Formula	Space group	Theory	Surface energy [J/m2]
Co<sub>2</sub>ZrAl(110) surface	Fm-3m	r2SCAN meta-GGA	2.22